DD-PBE0 on HSE06 geometries run on gallium mononitride, defect pair of Ga-site Fe and the N self-interstitial (Fe(Ga)–N(i)), charge 0, spin 2, about Cs symmetry, nucleus: Ga with 4 N at 1.92 to 1.93 Å, 3.34 Å from the atom with the most spin, mean of 2 alike (remark: the isotropic part lacks core polarization) finished: isotropic hyperfine parameter a(⁶⁹Ga) = 12.6 MHz, b(⁶⁹Ga) (axial hf term, A∥ = a + 2b) = 1.44 MHz
DD-PBE0 on HSE06 geometries run on beta-Ga2O3 (C2/m), Li on Ga's site next to Si on Ga's site, charge +1, spin 1, on the Ga site with 4 O at a mean 1.84 Å and the Ga site with 4 O at a mean 1.84 Å, about C1 symmetry, nucleus: Ga with 6 O at 1.91 to 2.09 Å, 2.0 Å from the atom with the most spin (remark: the isotropic part lacks core polarization) finished: isotropic hyperfine parameter a(⁶⁹Ga) = -37.2 MHz, b(⁶⁹Ga) (axial hf term, A∥ = a + 2b) = -0.35 MHz
PBEsol on HSE06 geometries run on gallium monoarsenide, defect pair of As-site Si and Ga-site Zn (Si(As)–Zn(Ga)), charge -1, spin 1/2, about C3v symmetry, nucleus: Ga with 1 Si at 2.38 Å and 3 As at 2.46 to 2.49 Å, 2.38 Å from the atom with the most spin, mean of 3 alike (remark: the isotropic part lacks core polarization) finished: isotropic hyperfine parameter a(⁶⁹Ga) = -6.97 MHz, b(⁶⁹Ga) (axial hf term, A∥ = a + 2b) = 2.77 MHz